compound, case, functional, remark, electron energy at the peak of the ionization cross section [eV]
gaseous S(O)H, name: hydridooxosulfur, binary-encounter-Bethe (BEB) theory on G0W0 levels//ωB97X-D3(BJ), not checked against measurements, 80
gaseous AlF3(CO), name: carbonyltrifluoroaluminium, binary-encounter-Bethe (BEB) theory on G0W0 levels//ωB97X-D3(BJ), not checked against measurements, 108